First-principles data

We ran HSE06 on interstitial H in amorphous InGaZnO4 (cooled at 3 K/ps) (168-atom sample no. 6, Fermi level at the conduction band minimum, against ½H2) (remark: a learned potential made the glass; the activation energy is too high, to judge by measurements) and found that its formation plus migration energy for long-range diffusion, from the lowest-energy site, charge state +1 is 0.06 eV.
When H at an interstitial site in amorphous In-W-Zn oxide (In:W:Zn = 3:1:2 at. ratio) (E_F at CBM, ½H2 as reference state, 155-atom structure no. 5) is calculated with HISS (remark: a learned potential made the glass; the activation energy is too high, to judge by measurements on In-Ga-Zn oxides), the formation plus migration energy for long-range diffusion, from the lowest-energy site, charge state +1 is 1.07 eV.
When interstitial H in amorphous SnO2 (mean over samples, Fermi level at the conduction band minimum, against ½H2) is calculated with DD-PBE0 (remark: a learned potential made the glass; the activation energy is too high, to judge by measurements on In-Ga-Zn oxides), the formation plus migration energy for long-range diffusion, from the lowest-energy site, charge state +1 is -0.21 eV.
We ran HSE06 on hydrogen interstitial defect in a-In-Zn-O, In/Zn = 5/1 (E_F at CBM, ½H2 as reference state, 174-atom structure no. 7) (remark: a learned potential made the glass; the activation energy is too high, to judge by measurements) and found that its formation plus migration energy for long-range diffusion, from the lowest-energy site, charge state +1 is -0.35 eV.
We ran HSE06 on hydrogen interstitial defect in a-In-Zn-O, In/Zn = 1/1 (E_F at CBM, ½H2 as reference state, 162-atom structure no. 7) (remark: a learned potential made the glass; the activation energy is too high, to judge by measurements) and found that its formation plus migration energy for long-range diffusion, from the lowest-energy site, charge state +1 is -0.28 eV.
When hydrogen interstitial defect in a-In-Ti-O, In/Ti = 5/1 (E_F at CBM, ½H2 as reference state, 155-atom structure no. 3) is calculated with HISS (remark: a learned potential made the glass; the activation energy is too high, to judge by measurements on In-Ga-Zn oxides), the formation plus migration energy for long-range diffusion, from the lowest-energy site, charge state +1 is 0.69 eV.
We ran HSE06 on hydrogen interstitial defect in a-In-W-O, In/W = 5/1 (E_F at CBM, ½H2 as reference state, 165-atom structure no. 4) (remark: a learned potential made the glass; the activation energy is too high, to judge by measurements on In-Ga-Zn oxides) and found that its formation plus migration energy for long-range diffusion, from the lowest-energy site, charge state +1 is 0.34 eV.
We ran HSE06 on interstitial H in amorphous In-Ga-Zn oxide (In:Ga:Zn = 1:1:2) (mean over samples, Fermi level at the conduction band minimum, against ½H2) (remark: a learned potential made the glass; the activation energy is too high, to judge by measurements) and found that its formation plus migration energy for long-range diffusion, from the lowest-energy site, charge state +1 is 0.24 eV.